NaLi₂Se₈S in Imm2 by MACE-MPA-0 (machine-learned potential) (remark: doubtful: it relaxed to a cell whose proportions differ from the given one's by over 8%) => cell volume per atom 25 A^3/atom
InAlTe₃ in P2₁/m by SOGGA => lowest ω_opt(Γ) (< 0 if imaginary) 19.91 cm-1
Sr₂CdO₃ in Imm2, +2.4% biaxial (001) strain at constant perpendicular cell length by HSE => calculated Eg 2.7 eV
Mg₃Sc₂Os in P4/mmm by HSE => lowest ω_opt(Γ) (< 0 if imaginary) 90.46 cm-1
Rb₄HICl₂ in Cmmm by RS-DDH => calculated Eg 6.6 eV
GaAl₂N₃ in P3m1, +2% biaxial (0001) strain at constant perpendicular cell length by r²SCAN => average distance from each atom to its closest neighbor 1.914 Å, distance from gallium to the closest atom in its first coordination shell 1.958 Å, maximum distance from Ga to its first-shell neighbors 1.974 Å
Rb₂PbZnF₆ in Fm3̄m, at 7.5 GPa by r²SCAN => calculated Eg 4.4 eV
YLuO₂H₂ in P4̄m2, lattice fixed to that of LaYO₂H₂ by r²SCAN => average distance from each atom to its closest neighbor 2.365 Å, Lu-site bond length averaged over the 8 nearest neighbours 2.357 Å